DFT results

Task: estimate the PBEsol result for CsTlSe (C2/m).
Answer: static dielectric constant 10.5

Task: estimate the PBEsol result for Al6As5Sb (C222, orthorhombic) (remark: doubtful).
Answer: static dielectric constant 12.0

Q: What does r2SCAN give for BaMgF4 (Cmc21)?
A: The static dielectric constant is 10.6.
In the lab, BaMgF4 (Cmc21) shows a static permittivity of 10 (film).

Q: What does r2SCAN give for SrThBr6 (R-3) (-1% biaxial strain in the (0001) plane)?
A: The static dielectric constant is 7.3.